DFT results

When interstitial Mn in zinc-blende SiGe [F-43m] (an ordered alloy, charge 0, spin 3/2, about C3v symmetry, nucleus: Si with 4 Ge at 2.40 Å, 9.91 Å from the atom with the most spin, mean of 3 alike) is calculated with r2SCAN on HSE06 geometries (remark: the ground state is unsure; the isotropic part lacks core polarization), the ²⁹Si isotropic hyperfine coupling constant is 3.21 MHz and the ²⁹Si anisotropic hyperfine parameter b (with A∥ = a + 2b) is 0.11 MHz.

When wurtzite GaN with Be on 4.17% of the cation sites and Ge on 4.17% of the cation sites (stress-free, one quasi-random Ga44Be2Ge2N48 cell) is calculated with hybrid DFT (HSE06) (remark: not checked against measurements), the low-frequency dielectric constant for E ⊥ c, clamped cell is 9.36 and the static dielectric tensor component ε$_{33}$ at fixed strain is 10.38.

We ran PBEsol on HSE06 geometries on the vacancy–Y complex (VO–YGe) in alpha-quartz GeO$_{2}$ [P3$_{1}$21] (charge 0, spin 1/2, about C1 symmetry, nucleus: O with 2 Ge at 1.75 to 1.77 Å, 1.77 Å from the atom with the most spin) (remark: this charge is never the stable one) and found that its ¹⁷O isotropic hyperfine coupling constant is -20.3 MHz, its ¹⁷O anisotropic HFCC A$_{aniso}$ (A∥ = A$_{iso}$ + 2A_aniso) is -15.3 MHz, its ¹⁷O C$_{Q}$ is -6.19 MHz and its Voronoi atomic spin population ρ is 0.091 electrons.

When a Zr-on-Li substitution (ZrLi) in ferroelectric LiO$_{3}$Ta is calculated with hybrid DFT (HSE06) (remark: less sure for a partly filled d or f shell; the host's gap is unsure), the (+3/+1) level's depth below the conduction band minimum is 0.50 eV.